Simulation summary

| crystal | symmetry | system | theory | remark | result |
|---|---|---|---|---|---|
| Rb2TiCl4Br2 | I4/mmm | +1.6% biaxial strain in the (001) plane | r²SCAN | - | cell volume per atom 30.0 Å^3/atom |
| trigonal Li2InO2F | P-3m1, trigonal | - | DSH | - | theoretical lowest direct band-gap energy E_dir 6.226 eV |
| monoclinic K4BaSnSe2Te2 | Pm, monoclinic | - | mBEEF | - | ΔH_f -1.17 eV/atom |
| trigonal GaBP2 | P3m1, trigonal | +2% [1-100] uniaxial strain | MS-PBEl | doubtful: the cell may not be fully relaxed | strain energy 3.154 meV per atom; tension-positive uniaxial stress 3.591 GPa |
| tetragonal Nb10FeRe | I4/mmm, tetragonal | - | LDA | - | magnetic moment 0.03 μB per atom |
| cubic Ta2CrCo | Fm-3m, cubic | in the Ta2CrRu lattice | HSE06 | - | magnetic moment 0.31 μB per atom |
| In3GaP3Sb | R3m | - | r²SCAN | - | lowest zone-center optical phonon frequency (negative if imaginary) 40.22 cm^-1 |
| orthorhombic SO2 (sulfur(IV) oxide) | P212121, orthorhombic | under an applied pressure of 8 GPa | HSE06+D3(BJ) | - | theoretical lowest direct band-gap energy E_dir 3.856 eV |
| cubic Ba2TiGeO6 | Fm-3m, cubic | - | HSE06 | - | theoretical VBM–CBM gap 4.20 eV |
| Y2Lu2O | P4/mmm | - | MACE-MPA-0 (machine-learned potential) | - | ΔH_f -1.14 eV/atom |
| trigonal KGaPH | P3m1, trigonal | - | PBEsol | - | bulk modulus B 39 GPa |
| hexagonal Ti6InSi | P-6m2, hexagonal | - | HISS | - | cell volume per atom 16.4 Å^3/atom |
| hexagonal CsNaSe | P-6m2, hexagonal | in the CsNaS lattice | MS-B86bl | - | theoretical VBM–CBM gap 2.50 eV |
| Al2BPAs2 | P3m1 | - | HSE06 | - | theoretical lowest direct band-gap energy E_dir 1.126 eV |
| 4Hb-tantalum(IV) sulfide | P63/mmc, hexagonal | (0001) in-plane biaxial strain of +1% | rVV10 | - | N(E) within ~0.4 eV of E_F 0.565 states/eV per atom; strain energy 2.710 meV per atom; average of the two in-plane principal stresses (tension taken as positive) 2.147 GPa |
| rhombohedral CsScTe2 | R3m, rhombohedral | - | PET-OMat-S+D3(BJ) (machine-learned potential) | - | cell volume per atom 34.8 Å^3/atom |